Simulation summary

1. Cl/Ge(100) at a coverage of 1.6 nm⁻² (substrate initially bare with p(2×2) buckled dimers), recoil ejection of Cl from the surface, Cl recoil perpendicular to and away from the surface, outermost site, 1 Cl–Ge surface bond, cell area 1.28 nm², 0 K: r2SCAN (remark: Bader's method divides the host's own bonds unreliably) mean Bader charge of the Ge bonded to it (before the kick) 0.46 e